crystal; space group; case; theory; remark; result
monoclinic CaCo5Zn7; C2, #5; Zn_Co^{×} center (next to 4 Co and 6 Zn), periodic cell with 26 atoms; HSE; -; "D(E) averaged from about 0.4 eV below to about 0.4 eV above EF 0.253 states/eV per atom; spin polarization ratio near the Fermi energy 8.35 %; total spin moment per cell 14.34 μB; highest spin moment of any atom 2.096 μB"
rhombohedral NaAgC2N2; R-3m, #166; Cd_Ag center, 1 in every 4 substituted; PBE0-1/3; doubtful: the k-mesh, or the interpolation on it, may be too coarse; "calculated max. energy gap near EF 3.337 eV; total spin moment per cell 0.000 μB; highest spin moment of any atom 0.000 μB"
cubic Ag6BiPSe8; F-43m, #216; -; HSE; -; calculated band gap 0.0 eV
ScGa3Al3N7; Cm; -; r²SCAN; -; cell volume per atom 11 Å³ per atom